Calculated properties

## AcScO3 in Imma, neutral antisite actinium on the scandium sublattice, 30-atom cell
r2SCAN+rVV10 results
calculated widest gap near the Fermi level: 4.207 eV
calculated gap between filled and empty levels: 4.207 eV

## MgY4Rh5 in P4/mmm, neutral rhodium vacancy defect (site 1 of 3), 40-atom cell
PBEsol results
density of states within about 0.4 eV of the Fermi level: 0.466 states/eV per atom

## La7Ni16 in Fmm2, substitutional platinum on the nickel site (6-fold site), 1 in 32
r2SCAN+rVV10 results
substitution energy: -1.5 eV

## KIrS2 (11-20) surface in R-3m, 3.7 Å film
r2SCAN results
mean distance to the nearest neighbour: 2.474 Å
distance between the film's outermost nuclei: 3.130 Å
shortest distance between two atoms: 2.267 Å

## In2AlGaO6 in Cm
r2SCAN+D3(BJ) results
onset of strong absorption (10 per μm): 4.103 eV
reflectance at 589 nm: 10.19 %
refractive index at 589 nm: 1.938
extinction coefficient at 589 nm: 0.000
refractive index at 193 nm: 2.085
extinction coefficient at 193 nm: 0.454

## CsMg2Cd2As3 in Pmmm, substitutional gallium on the cadmium site, 1 in 8
optB88-vdW results
remark: doubtful: it includes the strain energy of another functional's geometry
substitution energy: 0.3 eV

## NbWS3Se in P3m1, substitutional bismuth on the sulfur site (site 2 of 6), 1 in 24
rVV10 results
density of states within about 0.4 eV of the Fermi level: 0.474 states/eV per atom

## GaTaO4 in C2/m, (110) surface, 10.8 Å film
WC results
electron affinity: 3.3 eV